Simulation summary

Cr3FeCo4 (space group I4/mmm), +1.5% biaxial strain in the (001) plane by r²SCAN (remark: doubtful) → DOS near E_F (about ±0.4 eV) 0.925 states/eV per atom, maximum site-projected spin moment 2.734 μ_B